Computed values

Calculations on Ba2TiNbO6 (P4/mmm, No. 123) with SCAN yield an electronic density of states near the Fermi level (within about 0.2 eV) of 0.206 states/eV per atom.
With GGA-PBEsol, we obtain for Ba2CuCrF8 (Fmmm, No. 69) (under biaxial strain of +1.5% in the (100) plane) a max. atomic spin moment m_s of 3.458 Bohr magnetons.
Calculations on BaEuSi4 (P-3m1) with GGA-PBE yield a lowest q = 0 optical phonon frequency ν_opt (minus sign if imaginary) of 74.39 1/cm.
Calculations on Ge2Si3 (R-3m, No. 166) with HSE06 hybrid DFT yield a theoretical E_gap of 0.89 eV.